Simulation summary

interstitial H in amorphous In-Hf-Zn oxide (In:Hf:Zn = 3:1:2) (mean over samples) was studied in HISS (remark: a learned potential made the glass; not checked against measurements; some of its traps are shallow in r2SCAN, and may ionise in a larger cell), where its transition level below conduction band (+1/-1, between each charge's most stable site) equals 0.00 eV. F on O's site in amorphous Ga-Zn oxide (Ga:Zn = 1:2) (at an O site originally bonded to Ga at 1.83 Å, Ga at 1.85 Å, Zn at 1.99 Å) was studied in HISS (remark: a learned potential made the glass; not checked against measurements; one site in one model; one of its charges may have a lower form; includes a lasting rearrangement of the glass), where its transition level below conduction band (+1/-1) equals -0.32 eV. interstitial O in amorphous In-Ga-Zn oxide (In:Ga:Zn = 5:1:6) (at a site where it rests at charge 0 as a peroxide ion, with O bonded to Zn at 1.97 Å, Zn at 1.99 Å, and O bonded to In at 2.15 Å, In at 2.24 Å) was studied in DD-PBE0 (remark: a learned potential made the glass; not checked against measurements, and a related check on crystals missed; a single hole may be bound too weakly; one site in one model; includes a lasting rearrangement of the glass; a lower form of another sort isn't counted), where its transition level below conduction band (-1/-2) equals 1.66 eV and its transition level above valence band (-1/-2) equals 1.31 eV. Within HSE06, Cl_O in low-density a-InGaZnO₄ (4.75 g/cm³) (mean of the values at the individual sites) (remark: a learned potential made the glass; not checked against measurements; some of its traps are shallow in r2SCAN, and may ionise in a larger cell) is found to have a transition level below conduction band (+1/-1) of -0.05 eV. Within r²SCAN, one H substituting for O in amorphous In-Al-Zn oxide (In:Al:Zn = 3:1:2) (mean of the values at the individual sites) (remark: a learned potential made the glass; not checked against measurements; the RPA puts such levels lower in energy; some of its traps are shallow in r2SCAN, and may ionise in a larger cell; at some sites another trap is over 1 eV lower) is found to have a transition level below conduction band (+1/-1) of -0.81 eV and a transition level below conduction band (+1/-1, after any downhill hop at each charge) of -0.96 eV. an interstitial O₂ molecule in 3:1:2 amorphous In-Ga-Zn oxide (ratio In:Ga:Zn) (at a void-side site where it stays a triplet O₂ at charge 0, held by O–Zn bonds of 2.27 Å and 2.13 Å) was studied in HISS (remark: a learned potential made the glass; not checked against measurements, and a related check on crystals missed; one site in one model; includes a lasting rearrangement of the glass), where its transition level below conduction band (-1/-2) equals 0.68 eV. Within HSE06, the Cl_O defect in a-Ga-Zn-O (Ga/Zn = 5/1) (O site, d(Ga–O) = 1.85, 1.85, 1.89 Å in the defect-free cell) (remark: a learned potential made the glass; not checked against measurements; one site in one model; the ion has left its site, so it's more like an interstitial near a neutral vacancy; a lower form of another sort isn't counted) is found to have a transition level below conduction band (+1/-1) of 0.33 eV. Within DD-PBE0, interstitial H in amorphous SnO2 (156-atom sample no. 1) (remark: a learned potential made the glass; not checked against measurements) is found to have a transition level below conduction band (+1/-1, between each charge's most stable site, counting only the hydride at -1) of -0.94 eV and a transition level below conduction band (+1/-1, between each charge's most stable site) of -0.25 eV. Within HISS, O interstitial in amorphous In-Ga-Zn-O (In:Ga:Zn = 1:3:6) (where at net charge 0 the defect is a peroxide dumbbell, its two O ends bound to Zn at 1.96/1.98 Å and 2.01/2.07 Å respectively) (remark: a learned potential made the glass; not checked against measurements, and a related check on crystals missed; a single hole may be bound too weakly; one site in one model) is found to have a transition level below conduction band (-1/-2) of 2.07 eV and a transition level above valence band (-1/-2) of 1.55 eV. Within DD-RSH-CAM, Te incorporated on the Ge sublattice (Te_Ge) in ordered Ge₀.₂₅Si₀.₇₅ (P4̄m2, tetragonal) (alloy with an ordered atomic arrangement) (remark: not converged with the cell's size; a less sure level; may be too deep; this method missed its lab check) is found to have a transition level below conduction band (+1/0) of 0.03 eV. the F_O defect in a-Ga-Zn-O (Ga/Zn = 1/5) (mean across 4 sites, local environment of the replaced O: 1 × Ga + 3 × Zn) was studied in HSE06 (remark: a learned potential made the glass; not checked against measurements; some of its traps are shallow in r2SCAN, and may ionise in a larger cell), where its transition level below conduction band (+1/-1) equals -0.38 eV. Within r²SCAN, the Cl_O defect in a-In-Ga-O (In/Ga = 1/5) (O site, d(Ga–O) = 1.85, 1.90, 1.91 Å in the defect-free cell) (remark: a learned potential made the glass; not checked against measurements; one site in one model; includes a lasting rearrangement of the glass) is found to have a transition level below conduction band (+1/-1) of -0.63 eV. amorphous indium magnesium oxide (In:Mg = 5:1 in atomic ratio) with interstitial hydrogen (model 1 (145 atoms/cell)) was studied in HSE06 (remark: a learned potential made the glass; not checked against measurements; the RPA puts such levels lower in energy), where its transition level below conduction band (+1/-1, between each charge's most stable site, counting only the hydride at -1) equals -1.21 eV and its transition level below conduction band (+1/-1, between each charge's most stable site) equals -0.97 eV. Within HISS, interstitial O in amorphous In-Ga-Zn oxide (In:Ga:Zn = 3:2:1) (at a site where it rests at charge 0 as a peroxide ion, with O bonded to In at 2.11 Å, In at 2.34 Å, In at 2.56 Å, and O bonded to In at 2.17 Å, In at 2.26 Å, In at 2.31 Å) (remark: a learned potential made the glass; not checked against measurements, and a related check on crystals missed; a single hole may be bound too weakly; one site in one model; a lower form exists; includes a lasting rearrangement of the glass) is found to have a transition level below conduction band (-1/-2) of 1.67 eV and a transition level above valence band (-1/-2) of 1.77 eV. a-InGaZnO (In:Ga:Zn = 1:1:2) with one O atom replaced by Cl (former O site (originally 2 × Zn at 1.94/2.00 Å, 1 × In at 2.12 Å, 1 × Ga at 2.14 Å)) was studied in HSE06 (remark: a learned potential made the glass; not checked against measurements; one site in one model; one of its charges may have a lower form; includes a lasting rearrangement of the glass), where its transition level below conduction band (+1/-1) equals -0.91 eV. Within DD-PBE0, H interstitial in amorphous In-Sn-Zn-O (In:Sn:Zn = 1:1:1) (model 4 (150 atoms/cell)) (remark: a learned potential made the glass; not checked against measurements) is found to have a transition level below conduction band (+1/-1, between each charge's most stable site, counting only the hydride at -1) of -0.98 eV and a transition level below conduction band (+1/-1, between each charge's most stable site) of -0.48 eV. Within HSE06, Zr incorporated on the Mo sublattice (Zr_Mo) in 2H-molybdenum disulfide (remark: less sure for a partly filled d or f shell) is found to have a transition level below conduction band (-1/-2) of 0.63 eV. Within DD-RSH-CAM, Mg on Li's site in ferroelectric LiTaO3 (R3c) (remark: this method missed its lab check) is found to have a transition level below conduction band (+1/0) of 0.37 eV. H interstitial in amorphous In-Sn-Zn-O (In:Sn:Zn = 4:1:1) (model 6 (150 atoms/cell)) was studied in HISS (remark: a learned potential made the glass; not checked against measurements), where its transition level below conduction band (+1/-1, between each charge's most stable site, counting only the hydride at -1) equals -1.18 eV and its transition level below conduction band (+1/-1, between each charge's most stable site) equals -0.74 eV. Within DD-PBE0, vacant O site in amorphous In–Sn oxide (In:Sn = 1:1) (mean of the values at the individual sites) (remark: a learned potential made the glass; not checked against measurements; some of its traps are shallow in r2SCAN, and may ionise in a larger cell) is found to have a transition level below conduction band (+2/0) of -0.09 eV, a transition level below conduction band (+2/0, after any downhill hop at each charge) of -0.21 eV and a transition level below conduction band (+2/0, with both charges kept at one site) of 0.17 eV. Within HSE06, vacant O site in amorphous In–Ti oxide (In:Ti = 5:1) (avg. of 7 O sites, NN = 3 In) (remark: a learned potential made the glass; not checked against measurements; the RPA puts such levels lower in energy; single trapped electrons weren't searched, and may be lower in hybrids; leaves out sites that trap nothing; some of its traps are shallow in r2SCAN, and may ionise in a larger cell) is found to have a transition level below conduction band (+2/0) of -0.16 eV, a transition level below conduction band (+2/0, after any downhill hop at each charge) of -0.27 eV and a transition level below conduction band (+2/0, with both charges kept at one site) of 0.34 eV. Within HISS, Cl on O's site in amorphous Ga-Zn oxide (Ga:Zn = 2:1) (mean over sites) (remark: a learned potential made the glass; not checked against measurements; some of its traps are shallow in r2SCAN, and may ionise in a larger cell) is found to have a transition level below conduction band (+1/-1) of 0.14 eV. oxygen interstitial (O_i) in amorphous In₂O₃ (site hosting a peroxo group at defect charge 0, one O bound to two In (2.16, 2.22 Å) and the other to three In (2.11, 2.33, 2.53 Å)) was studied in HSE06 (relaxed in HSE06) (remark: a learned potential made the glass; not checked against measurements, and a related check on crystals missed; the RPA puts such levels lower in energy; one site in one model), where its transition level below conduction band (0/-2) equals 0.71 eV. Within HSE06, oxygen vacancy in amorphous indium–gallium–zinc oxide (In:Ga:Zn atomic ratio 10:1:1) (model 1 (177 atoms/cell)) (remark: a learned potential made the glass; not checked against measurements; the RPA puts such levels lower in energy) is found to have a transition level below conduction band (+2/0, between each charge's most stable site) of -0.71 eV. Within HISS, an interstitial O2 molecule in amorphous In-Ga-Zn oxide (In:Ga:Zn = 1:4:1) (mean over sites beside voids) (remark: a learned potential made the glass; not checked against measurements, and a related check on crystals missed) is found to have a transition level below conduction band (0/-2) of 1.19 eV, a transition level below conduction band (0/-1) of 1.31 eV and a transition level below conduction band (-1/-2) of 1.08 eV. Within r²SCAN, amorphous indium silicon oxide (In:Si = 14:1 in atomic ratio) with interstitial hydrogen (mean of the values at the individual sites) (remark: a learned potential made the glass; not checked against measurements; the RPA puts such levels lower in energy; some of its traps are shallow in r2SCAN, and may ionise in a larger cell) is found to have a transition level below conduction band (+1/-1) of -1.37 eV and a transition level below conduction band (+1/-1, after any downhill hop at each charge) of -1.36 eV. Mn_B defect in a freestanding h-BN monolayer was studied in rev-vdW-DF2 (remark: the conduction band edge is a weakly bound state; such values missed their lab check), where its transition level below conduction band (+1/0) equals 3.77 eV and its transition level below conduction band (0/-1) equals 1.25 eV. Within HSE06, amorphous tin zinc oxide (Sn:Zn = 2:1 in atomic ratio) with interstitial hydrogen (mean of the values at the individual sites) (remark: a learned potential made the glass; not checked against measurements; the RPA puts such levels lower in energy; some of its traps are shallow in r2SCAN, and may ionise in a larger cell) is found to have a transition level below conduction band (+1/-1) of -0.71 eV and a transition level below conduction band (+1/-1, after any downhill hop at each charge) of -0.76 eV. an O vacancy in amorphous Al-Sn-Zn oxide (Al:Sn:Zn = 1:2:4) (mean over 4 sites with 1 Sn + 3 Zn around the O site) was studied in HSE06 (remark: a learned potential made the glass; not checked against measurements; the RPA puts such levels lower in energy), where its transition level below conduction band (+2/0) equals 0.37 eV, its transition level below conduction band (+2/0, after any downhill hop at each charge) equals 0.13 eV and its transition level below conduction band (+2/0, with both charges kept at one site) equals 0.37 eV. Cl incorporated on the Se sublattice (Cl_Se) in ordered GeSe₀.₇₅S₀.₂₅ (P1̄, triclinic) (ordered alloy, Wyckoff position 2i, coordinated by 3 Ge at an average distance of 2.56 Å) was studied in HSE06 (remark: this method missed its lab check), where its transition level below conduction band (+1/-1) equals 0.17 eV. interstitially incorporated H in amorphous In–Ga–Sn–Zn–O (atomic ratio In:Ga:Sn:Zn = 2:1:1:2) (model 4 (145 atoms/cell)) was studied in r²SCAN (remark: a learned potential made the glass; not checked against measurements; the RPA puts such levels lower in energy), where its transition level below conduction band (+1/-1, between each charge's most stable site, counting only the hydride at -1) equals -1.37 eV. Within HISS, the N_O defect in a-Ga-Zn-O (Ga/Zn = 1/1) (at an O site with original bond lengths of 1.86 and 1.87 Å (Ga–O) and 1.93 Å (Zn–O)) (remark: a learned potential made the glass; not checked against measurements, and a related check on crystals missed; a single hole may be bound too weakly; one site in one model) is found to have a transition level below conduction band (+1/0) of 2.70 eV, a transition level below conduction band (0/-1) of 1.50 eV, a transition level above valence band (+1/0) of 1.37 eV and a transition level above valence band (0/-1) of 2.56 eV.